Computed values

With r2SCAN, we obtain for monoclinic LaYO2(O2) (space group No. 8) (remark: signs depend on the cell's orientation) a r33 Pockels coefficient of 0.66 pm/V, a r23 Pockels coefficient of -0.42 pm/V, a r51 Pockels coefficient of 0.42 pm/V and a r11 Pockels coefficient of -0.41 pm/V.
Calculations on monoclinic ordered SiSe0.5S1.5 (space group No. 8) with r2SCAN and r2SCAN+rVV10 (remark: signs depend on the cell's orientation) yield a r21 Pockels coefficient of -0.03 pm/V, a r51 Pockels coefficient of 0.03 pm/V, a r42 Pockels coefficient of -0.03 pm/V and a r31 Pockels coefficient of 0.02 pm/V.